Crystal  Case  Method  Remark  Lower-bound estimate of the decadic logarithm of the uptake-rate ratio of TiN(100) to SiO2 at 150 °C  Lower-bound estimate of the decadic logarithm of the uptake-rate ratio of TiN(100) to SiO2 at 250 °C  Lower-bound estimate of the decadic logarithm of the uptake-rate ratio of TiN(100) to SiO2 at 350 °C  Upper limit of log10 of the uptake rate on TiN(100) over that on SiO2 at 150 °C  Upper limit of log10 of the uptake rate on TiN(100) over that on SiO2 at 250 °C  Upper limit of log10 of the uptake rate on TiN(100) over that on SiO2 at 350 °C
bare TiN(100) versus amorphous SiO2 with 4.1 OH per nm²  initial uptake of tricarbonyl(1,3-cyclohexadiene)ruthenium after the inhibitor butanal (100 Pa; a layer with a one-molecule gap in each cell wherever it stays), precursor at 10 Pa  transition-state theory on rev-vdW-DF2//r2SCAN+rVV10 (no better than guessing on published processes)  this method missed its lab check on sticking probabilities; first steps on ideal surfaces, not a film's selectivity; one patch of a glass that a learned potential made; the limits are for a further step that takes 1 s or no time; the slab has a lower form; this approach missed its lab check on selectivity; uptake on SiO2 may be too low; uptake on TiN(100) is rough  -22.6  -18.3  -15.4  -13.2  -8.9  -7.7